Simulation summary

Crystal; Case; Method; Remark; Energy of the transition state less that on the clean surface, both relative to the gas [eV]
formation of CH2CH2OH* and H* from CH3CH2OH* on the Mo(110) slab with Cp preadsorbed at a surface density of 2.3 nm⁻²; 1.75 nm² cell; r²SCAN+rVV10//rev-vdW-DF2; "the same calculation in rev-vdW-DF2 missed its lab check on clean surfaces' barriers; the clean surface's cell may differ in width"; 0.40
the reaction H2O2* → OOH* + H* on Rh(111) precovered with 3.0 PF3 per nm²; 1.01 nm² cell; r²SCAN+rVV10//rev-vdW-DF2; "the same calculation in rev-vdW-DF2 missed its lab check on clean surfaces' barriers; only an estimate, as no saddle converged; the slab's lower magnetic state isn't used; the clean surface's value is doubtful; further bonds break past the saddle"; -0.04
decomposition of surface-bound HCHO to surface-bound HCO and H on Ir(111) with 2.9 coadsorbed CH2CHCH2 per nm²; 1.03 nm² cell; optB88-vdW//rev-vdW-DF2; "the same calculation in rev-vdW-DF2 missed its lab check on clean surfaces' barriers; the saddle is mainly another motion than the bond's breaking; the clean surface's value is doubtful"; 0.00
Si2H6* → 2 SiH3* at the Si-terminated Mo3Si(110) surface covered beforehand by 3.7 PF3 per square nanometre; 1.35 nm² cell; rev-vdW-DF2; "this method missed its lab check on clean surfaces' barriers; the layer rearranges into a higher form than its reference, and a lower one may exist; the saddle is mainly another motion than the bond's breaking; the clean surface's value is doubtful"; 0.84
reaction Ru(CH2CHCH2)2(cod)* → Ru(CH2CHCH2)(CH2CCH2)(cod)* + H* on Ru(0001) precovered with 7.5 O per nm²; 1.59 nm² cell, cod: 1,5-cyclooctadiene; r²SCAN+rVV10//rev-vdW-DF2; "the same calculation in rev-vdW-DF2 missed its lab check on clean surfaces' barriers; it binds differently on the clean surface"; 0.68
AlH(CH3)2* → AlH(CH3)* + CH3* on the (111) face of Al3Sc, Al/Sc-terminated, with 8.6 Cl nm⁻² preadsorbed; 1.16 nm² cell; optB88-vdW//rev-vdW-DF2; "the same calculation in rev-vdW-DF2 missed its lab check on clean surfaces' barriers; it binds differently on the clean surface"; 1.05